Simulation summary

Q: What does ADP (force field) give for TaCu$_5$ (space group P$\bar{6}$2m) (remark: doubtful: it relaxed to a cell whose proportions differ from the given one's by over 8%)?
A: The lowest optical phonon at the zone centre (negative if imaginary) is 102.8 cm⁻¹.

Task: estimate the r²SCAN result for ZrAl$_2$N (space group Cmmm).
Answer: lowest optical phonon at the zone centre (negative if imaginary) 194.7 cm⁻¹

Q: What does PET-MAD-S 1.6 (machine-learned potential) give for ordered Cd$_{0.5}$Hg$_{0.5}$S$_{0.5}$Te$_{0.5}$ (space group P3m1) (ε$_{biax}$ = +1.5% in the (11$\bar{2}$0) plane)?
A: The lowest optical phonon at the zone centre (negative if imaginary) is 29.87 cm⁻¹.

Q: What does SevenNet-0 (machine-learned potential) give for ScMoFe (space group Imma)?
A: The lowest optical phonon at the zone centre (negative if imaginary) is 77.39 cm⁻¹.

Q: What does PET-MAD-S 1.6 (machine-learned potential) give for V$_3$MoC$_4$ (space group I4/mmm)?
A: The lowest optical phonon at the zone centre (negative if imaginary) is -70.47 cm⁻¹.

Q: What does r2SCAN+D3(BJ) give for C$_5$H$_5$BrClN (space group Pca2$_1$) (at 1 gigapascals)?
A: The lowest optical phonon at the zone centre (negative if imaginary) is 12.20 cm⁻¹.

Task: estimate the PBEsol result for Sr$_2$AgCuS$_2$F$_2$ (space group P$\bar{4}$m2).
Answer: lowest optical phonon at the zone centre (negative if imaginary) -52.82 cm⁻¹, onset of strong absorption (10 per μm) 2.885 eV, reflectance at 589 nm 20.30 %, refractive index at 589 nm 2.623, extinction coefficient at 589 nm 0.195 and refractive index at 193 nm 1.927

Q: What does MACE-MPA-0 (machine-learned potential) give for CuAlW$_2$O$_8$ (space group P$\bar{3}$m1)?
A: The lowest optical phonon at the zone centre (negative if imaginary) is -126.5 cm⁻¹.

Q: What does PET-MAD-S 1.6+D3(BJ) (machine-learned potential) give for C$_2$H$_6$N$_4$Se$_2$ (space group P2$_1$/c)?
A: The lowest optical phonon at the zone centre (negative if imaginary) is 56.71 cm⁻¹.

Q: What does rVV10 give for TiVSn$_2$S$_8$ (space group P$\bar{3}$m1)?
A: The lowest optical phonon at the zone centre (negative if imaginary) is -173.5 cm⁻¹.

Task: estimate the PBEsol result for PdAu$_6$Al (space group I4/mmm).
Answer: lowest optical phonon at the zone centre (negative if imaginary) 51.99 cm⁻¹

Q: What does r²SCAN give for Ga2PAs (space group Cm) (+1% biaxial strain in the (010) plane)?
A: The lowest optical phonon at the zone centre (negative if imaginary) is 70.95 cm⁻¹, the mean electronic relative permittivity is 10.52 and the long-wavelength refractive index (mean over directions) is 3.243.

Task: estimate the r²SCAN result for magnesium metasilicate (space group Pbca).
Answer: lowest optical phonon at the zone centre (negative if imaginary) 83.73 cm⁻¹

Task: estimate the PET-OMat-S (machine-learned potential) result for CaAuZn$_2$Ga (space group I4mm).
Answer: lowest optical phonon at the zone centre (negative if imaginary) 55.48 cm⁻¹

Q: What does SevenNet-0 (machine-learned potential) give for Pd8Sn2Bi (space group C2/m)?
A: The lowest optical phonon at the zone centre (negative if imaginary) is 47.75 cm⁻¹.

Task: estimate the rVV10 result for C9H7As3 (space group P-1) (at 2 GPa).
Answer: lowest optical phonon at the zone centre (negative if imaginary) 32.95 cm⁻¹

Q: What does PBEsol give for Sc2Te2Se (space group Immm)?
A: The lowest optical phonon at the zone centre (negative if imaginary) is 65.36 cm⁻¹.

Task: estimate the LDA result for ScInSe$_2$ (space group P$\bar{3}$m1).
Answer: lowest optical phonon at the zone centre (negative if imaginary) 44.83 cm⁻¹

Task: estimate the SevenNet-0 (machine-learned potential) result for NbCu$_3$Al$_2$ (space group P6$_3$/mmc).
Answer: lowest optical phonon at the zone centre (negative if imaginary) 25.08 cm⁻¹

Q: What does PET-MAD-S 1.6 (machine-learned potential) give for CaYLi$_2$Sn$_2$ (space group P$\bar{3}$m1)?
A: The lowest optical phonon at the zone centre (negative if imaginary) is 78.65 cm⁻¹.

Task: estimate the r²SCAN result for K$_2$CdSiSe$_4$ (space group I$\bar{4}$2m).
Answer: lowest optical phonon at the zone centre (negative if imaginary) 36.07 cm⁻¹

Task: estimate the PBEsol result for In$_2$Ag$_2$Sn$_3$ (space group I4/mmm).
Answer: lowest optical phonon at the zone centre (negative if imaginary) 17.45 cm⁻¹

Task: estimate the PET-OMat-S (machine-learned potential) result for Zr$_2$IrGa$_3$ (space group R$\bar{3}$m).
Answer: lowest optical phonon at the zone centre (negative if imaginary) 44.45 cm⁻¹

Task: estimate the SevenNet-0 (machine-learned potential) result for the cesium tantalum niobium oxide Cs$_4$Ta$_3$NbO$_{12}$ (space group Im$\bar{3}$m).
Answer: lowest optical phonon at the zone centre (negative if imaginary) -269.8 cm⁻¹